{"formula": "HCOOH adsorbed on Ru(0001) precovered with 5.9 CO per nm²", "case": "1.02 nm² cell", "xc": "rev-vdW-DF2", "minimum adsorbate–surface O–Ru distance [Å]": 2.25, "largest O-C bond length inside the adsorbate [Å]": 1.34, "C–H bond length in the adsorbate [Å]": 1.10, "O–H bond length in the adsorbate [Å]": 1.01}